CaMg(BO3)F in Pnma by r2SCAN → K_0 113 GPa
Ni3In2Bi5 intermetallic in P2/m, no. 10 by r2SCAN+rVV10 → mean atomic volume 25 Å^3/atom
CaPd3Ti4O12 in Im-3 by r2SCAN → calculated energy band gap 0.8 eV
Cu3MgSi4O12 in Pmma, no. 51 by r2SCAN+U → density 3.77 g/cm³
MoNi2Cu in C2/m by r2SCAN → net spin moment 0.0 μ_B/atom
RbTiTe2 (rubidium titanium telluride) in C2/m, no. 12 by PBEsol+DMFT at 600 K with a fixed double counting, paramagnetic → energy gap from paramagnetic DMFT 0.0 eV, maximum root-mean-square z component of the instantaneous local moment in DMFT 1.69 Bohr magnetons, largest long-lived local moment of the paramagnet along a single axis from dynamical mean-field theory 0.80 Bohr magnetons
InGe2 (indium germanide) in P-3m1, no. 164 by r2SCAN → mean atomic volume 25 Å^3/atom
Cd2Sc2O5 (cadmium scandium oxide) in Amm2, no. 38 by r2SCAN → calculated minimum direct band gap 1.53 eV
GaHfN in P3m1 by r2SCAN → net spin moment 0.0 μ_B/atom
Na3PbTi2(CN2)6 in P-31m, (11-20) surface by r2SCAN → surface energy 0.2 J m-2
LaTa2NbN6 in Pnma by r2SCAN → mean atomic volume 13 Å^3/atom
WNF in P-62m by r2SCAN → mean atomic volume 13 Å^3/atom
NaV(PO4)F in Pna21, no. 33 by r2SCAN+U (remark: the magnetic order is undecided) → net spin moment 0.2 μ_B/atom
HgNiSe2 (mercury nickel selenide) in P63/m, no. 176 by r2SCAN+rVV10 → net spin moment 0.0 μ_B/atom
La3AgO5 (lanthanum silver oxide) in C2/m, no. 12 by r2SCAN → density 6.10 g/cm³, formation energy with respect to competing phases 42 meV per atom, E_coh per atom 6.27 eV atom⁻¹
Ba3NbBi3O (barium niobium bismuth oxide) in Pnma, no. 62 by r2SCANh → net spin moment 0.0 μ_B/atom
Ni2Zr(CN2)N2 in C2/m, no. 12 by r2SCAN+rVV10 → density 5.06 g/cm³, formation energy with respect to competing phases 353 meV per atom, E_coh per atom 5.58 eV atom⁻¹
SrZnTi2N4 in P213 by r2SCAN → formation enthalpy -1.3 eV atom⁻¹
SnWO3 in P-1, no spin by r2SCAN+rVV10 → density 7.59 g/cm³, E_coh per atom 5.88 eV atom⁻¹
CsPaSe3 (cesium protactinium selenide) in Pnma, no. 62 by HSEsol → net spin moment 0.0 μ_B/atom
BeNiHfS4 in Pnma, no spin by r2SCAN+rVV10 → density 5.23 g/cm³, E_coh per atom 5.06 eV atom⁻¹, Fermi-level density of states 0.288 per eV per atom
CaZn2CoTe4 (calcium zinc cobalt telluride) in Pmn21, no. 31 by r2SCAN → density 5.27 g/cm³, formation energy with respect to competing phases 69 meV per atom, E_coh per atom 3.08 eV atom⁻¹
Ni12AlO26 (nickel aluminum oxide) in R-3, no. 148 by r2SCAN → mean atomic volume 10 Å^3/atom
FeAuSi2 (iron gold silicide) in P4/mmm, no. 123 by r2SCAN → density 9.05 g/cm³, formation energy with respect to competing phases 128 meV per atom, E_coh per atom 4.44 eV atom⁻¹, Fermi-level density of states 0.27 per eV per atom
Nd2Cu2O5 in Pbam by r2SCAN+U (remark: 4f moments left out) → net spin moment 0.0 μ_B/atom
B5AsN4 in P-3m1 by r2SCAN+rVV10 → formation enthalpy -0.8 eV atom⁻¹
LiZnP in P63/mmc, (10-12) surface by r2SCAN (remark: perhaps lowered by a distortion) → surface energy 0.5 J m-2
K9MnGa4O10(OH)4F4 in C222, no. 21 by HSE06 → calculated energy band gap 1.2 eV
InMo3N5 in P63/mmc by r2SCAN → formation enthalpy -0.4 eV atom⁻¹
CuHfVO5 (copper hafnium vanadium oxide) in P-3m1, no. 164 by r2SCAN → formation enthalpy -2.4 eV atom⁻¹
Mg4(BH4)(BO3)2F in P2, no. 3 by HSE06 → calculated minimum direct band gap 6.69 eV
cubic strontium fluoride by diffusion Monte Carlo on cohesion (with LDA's fixed nodes) → atomisation energy per atom calculated with diffusion QMC 5.38 eV atom⁻¹; vs expt.: cohesive energy 5.28 eV per atom (heats of formation)